Calculated properties

GdNi<sub>3</sub> (No. 166) by r²SCAN -> colour CIELAB (L*) 82, colour CIELAB (a*) 0.00, colour CIELAB (b*) 4, colour CIELAB (C*) 4
ZrFe<sub>4</sub>Ag (No. 216) by r²SCAN -> colour CIELAB (L*) 81, colour CIELAB (a*) -1, colour CIELAB (b*) 6, colour CIELAB (C*) 6
YAg<sub>2</sub>Zn<sub>2</sub> (No. 12) by r²SCAN -> colour CIELAB (L*) 78, colour CIELAB (a*) 3, colour CIELAB (b*) -1, colour CIELAB (C*) 3
Ca2Mg4Zn3 (C2/m) by r²SCAN -> colour CIELAB (L*) 91, colour CIELAB (a*) -1, colour CIELAB (b*) 2, colour CIELAB (C*) 2
DyZn<sub>3</sub> (No. 62) by r²SCAN -> colour CIELAB (L*) 79, colour CIELAB (a*) 1, colour CIELAB (b*) 0.00, colour CIELAB (C*) 1
Y<sub>3</sub>Ga<sub>4</sub>Al<sub>2</sub> (No. 12) by r²SCAN -> colour CIELAB (L*) 73, colour CIELAB (a*) -1, colour CIELAB (b*) 1, colour CIELAB (C*) 2
UPuFeRu (No. 216) by r²SCAN -> colour CIELAB (L*) 86, colour CIELAB (a*) -1, colour CIELAB (b*) 3, colour CIELAB (C*) 3
VNi<sub>5</sub>Ga<sub>4</sub> (No. 123) by r²SCAN -> colour CIELAB (L*) 74, colour CIELAB (a*) 5, colour CIELAB (b*) 2, colour CIELAB (C*) 5
Sr<sub>2</sub>PtIrN<sub>2</sub> (No. 47) by r²SCAN -> colour CIELAB (L*) 69, colour CIELAB (a*) 12, colour CIELAB (b*) 7, colour CIELAB (C*) 14
Sc<sub>3</sub>Ir<sub>2</sub> (No. 164) by r²SCAN -> colour CIELAB (L*) 78, colour CIELAB (a*) -5, colour CIELAB (b*) 2, colour CIELAB (C*) 5
PrPdSb<sub>2</sub> (No. 129) by r2SCAN+rVV10 -> colour CIELAB (L*) 72, colour CIELAB (a*) 8, colour CIELAB (b*) -1, colour CIELAB (C*) 8
La2Au3Sb (Fmmm) by r²SCAN -> colour CIELAB (L*) 73, colour CIELAB (a*) 2, colour CIELAB (b*) 3, colour CIELAB (C*) 3
Rh4Zn2SnSi (P4/mmm) by r²SCAN -> colour CIELAB (L*) 75, colour CIELAB (a*) 2, colour CIELAB (b*) 0.00, colour CIELAB (C*) 2
ZrFeBC (No. 129) by r²SCAN -> colour CIELAB (L*) 79, colour CIELAB (a*) -2, colour CIELAB (b*) 6, colour CIELAB (C*) 7
SrRhGa<sub>4</sub>Ge<sub>2</sub> (No. 123) by r²SCAN -> colour CIELAB (L*) 80, colour CIELAB (a*) -1, colour CIELAB (b*) 3, colour CIELAB (C*) 3
DyPd2Ge2 (I4/mmm) by r²SCAN -> colour CIELAB (L*) 74, colour CIELAB (a*) 7, colour CIELAB (b*) 8, colour CIELAB (C*) 11
Zr<sub>5</sub>Pb<sub>3</sub>As (No. 193) by r²SCAN -> colour CIELAB (L*) 75, colour CIELAB (a*) 3, colour CIELAB (b*) 4, colour CIELAB (C*) 5
Mo<sub>2</sub>AlC (No. 160) by r²SCAN -> colour CIELAB (L*) 75, colour CIELAB (a*) 5, colour CIELAB (b*) 5, colour CIELAB (C*) 7
MgZrCu3 (Cmcm) by r²SCAN -> colour CIELAB (L*) 84, colour CIELAB (a*) 2, colour CIELAB (b*) 0.00, colour CIELAB (C*) 2
Sr<sub>2</sub>Zn<sub>7</sub>Ga (No. 115) by r²SCAN -> colour CIELAB (L*) 88, colour CIELAB (a*) -5, colour CIELAB (b*) 7, colour CIELAB (C*) 9
Nb<sub>3</sub>Ru<sub>3</sub>Ge<sub>2</sub>Si (No. 157) by r²SCAN -> colour CIELAB (L*) 81, colour CIELAB (a*) -4, colour CIELAB (b*) 2, colour CIELAB (C*) 5
Ta<sub>4</sub>NbMn<sub>5</sub> (No. 123) by r²SCAN -> colour CIELAB (L*) 82, colour CIELAB (a*) -1, colour CIELAB (b*) -1, colour CIELAB (C*) 1
KV<sub>2</sub>TeO<sub>8</sub> (No. 12) by r²SCAN -> colour CIELAB (L*) 36, colour CIELAB (a*) 1, colour CIELAB (b*) -14, colour CIELAB (C*) 14
Cu<sub>5</sub>AgAl<sub>2</sub> (No. 55) by r²SCAN -> colour CIELAB (L*) 76, colour CIELAB (a*) 18, colour CIELAB (b*) -2, colour CIELAB (C*) 18
Ba<sub>2</sub>IrCuGa<sub>6</sub> (No. 166) by r²SCAN -> colour CIELAB (L*) 80, colour CIELAB (a*) -3, colour CIELAB (b*) 2, colour CIELAB (C*) 3
Sc<sub>3</sub>CuIn<sub>3</sub>Si<sub>2</sub> (No. 189) by r²SCAN -> colour CIELAB (L*) 77, colour CIELAB (a*) 2, colour CIELAB (b*) 1, colour CIELAB (C*) 2
TiNb<sub>5</sub>Mn<sub>6</sub> (No. 71) by r²SCAN -> colour CIELAB (L*) 84, colour CIELAB (a*) -1, colour CIELAB (b*) 0.00, colour CIELAB (C*) 1
TaRh<sub>2</sub> (No. 12) by r²SCAN -> colour CIELAB (L*) 80, colour CIELAB (a*) 0.00, colour CIELAB (b*) -1, colour CIELAB (C*) 1
Hf<sub>4</sub>AgAu (No. 123) by r²SCAN -> colour CIELAB (L*) 76, colour CIELAB (a*) 0.00, colour CIELAB (b*) -1, colour CIELAB (C*) 1
Sc<sub>4</sub>GeAs<sub>2</sub>Se (No. 10) by r²SCAN -> colour CIELAB (L*) 70, colour CIELAB (a*) 1, colour CIELAB (b*) 1, colour CIELAB (C*) 1
Ta<sub>3</sub>CS<sub>3</sub> (No. 11) by r²SCAN -> colour CIELAB (L*) 76, colour CIELAB (a*) -4, colour CIELAB (b*) 3, colour CIELAB (C*) 5
LaSc<sub>2</sub>Au<sub>4</sub>Zn (No. 166) by r²SCAN -> colour CIELAB (L*) 77, colour CIELAB (a*) 5, colour CIELAB (b*) 6, colour CIELAB (C*) 8